Computed values

Compound; Symmetry; System; Functional; Remark; Defect formation enthalpy ΔHf [eV]
InCuPtHf; F-43m; neutral B_i center, 32 atoms per supercell, pure elements as reference; DFT-r2SCAN; -; 2.04
HfZr3NbN5; I4mm; neutral Hf-on-Zr antisite (site 2 of 3), 50-atom cell, from the pure elements; DFT-r2SCAN; -; 0.04
GaAu2Mg3Ca2; Cm; neutral V_Au center (next to 3 Ca, 1 Ga and 5 Mg), 48 atoms per supercell, pure elements as reference; vdW-DF-cx; doubtful: it includes the strain energy of another functional's geometry; 2.08
Al3ZnPd4La2; C222; neutral V_La center, 30 atoms per supercell, pure elements as reference; r²SCAN+SOC; doubtful: it includes the strain energy of another functional's geometry; 3.72
SbGaTe3; P-1; neutral V_Te center (site 1 of 3), 30 atoms per supercell, pure elements as reference; PET-OMAD-S (machine-learned potential); doubtful: it includes the strain energy of another functional's geometry; 1.31
InRhLa; P31m; neutral V_In center, 27 atoms per supercell, pure elements as reference; DFT-r2SCAN; -; 1.89
PtK4P2; R-3m; neutral V_P center, 28 atoms per supercell, pure elements as reference; PET-OMat-S (machine-learned potential); -; 1.85
ZnCdMg2O4; Cm; neutral V_O center (next to 2 Cd, 1 Mg and 1 Zn), 32 atoms per supercell, pure elements as reference; SevenNet-l3i5 (machine-learned potential); -; 3.10
BaRh6Ge4; P-6m2; neutral Ge vacancy (9-fold site), 33-atom cell, from the pure elements; r²SCAN+SOC; doubtful: it includes the strain energy of another functional's geometry; 4.48
Ti4BaO6; P4/mmm; neutral V_O center (4-fold site), 33 atoms per supercell, pure elements as reference; SOGGA11; doubtful: it includes the strain energy of another functional's geometry; 5.77
ordered Ge0.3125Si0.6875; Cm; neutral V_Ge center (site 4 of 5), 32-atom host supercell, Ge-rich regime; WC; doubtful: it includes the strain energy of another functional's geometry; 2.65
ordered Ge0.75Si0.25; P3; neutral V_Si center (site 1 of 3), 72-atom host supercell, Ge-rich regime; DFT-PBEsol; doubtful; 2.17